Simulation summary

Calculations on La2Fe2Co15 in R-3m with r²SCAN yield a maximum local magnetic moment of 2.94 Bohr magnetons, a saturation magnetisation μ_0M_s of 1.41 T, an absolute spin polarisation at the Fermi level of 58 % and a magnetic energy difference ΔE = E_other − E_FM (lowest-energy other order) of 118 meV per magnetic atom.